{"formula": "Bi4SSe3Te2", "sg": "R3m, no. 160", "xc": "PET-OMAD-S+D3(BJ) (machine-learned potential)", "formation energy [eV/atom]": -0.33}
{"formula": "Ga2Al3O8", "sg": "C2/m", "xc": "MACE-MPA-0 (machine-learned potential)", "formation energy [eV/atom]": -2.54}